Computed values

Task: estimate the DFT (r2SCAN) result for a Cl_Se-V_Zn pair in zinc selenide (ZnSe) (charge state -1).
Answer: Bader charge of Se (mean over 3 atoms 3.0 Å from the defect's centre) -0.74 e, Bader charge of Zn (mean over 3 atoms 3.1 Å from the defect's centre) 0.86 e, Bader charge of Zn (mean over 4 atoms 4.2 Å from the defect's centre) 0.79 e, Bader charge of Se (mean over 3 atoms 5.0 Å from the defect's centre) -0.80 e and Bader charge of Zn (mean over 3 atoms 5.0 Å from the defect's centre) 0.79 e